Simulation summary

According to r²SCAN+rVV10, a bilayer of α-In2Se3-type In2S3 (fourfold side down) on α-In2Se3-type In2S3 (fourfold side up) sliding from AcBbA BcCaB to AcBbA CaAbC stacking (site order: bottom to top, uppercase = anion) (remark: not checked against measurements) has a magnitude of the electrostatic potential step across a lone α-In2Se3-type In2S3 layer on this lattice of 1.64 V, a 2D elastic coefficient C11 for an individual layer of 87.1 N/m and a 2D elastic coefficient C12 for an individual layer of 32.7 N/m.